Task: estimate the HSE06 result for the (C(O) + In(Hf)) complex in m-hafnium oxide (charge 0, spin 1/2, on the O site with 3 Hf at a mean 2.08 Å, about C1 symmetry, nucleus: O with 4 Hf at 2.12 to 2.26 Å, 2.64 Å from the atom with the most spin).
Answer: isotropic part of the ¹⁷O hyperfine tensor -11.4 MHz, ¹⁷O anisotropic hfi parameter (A∥ − a)/2 -3.11 MHz, ¹⁷O CQ -0.86 MHz, asymmetry parameter η 0.46, integrated spin magnetization in the atom's Voronoi volume 0.022 electrons and s-orbital spin population in the atom's PAW sphere 0.001 electrons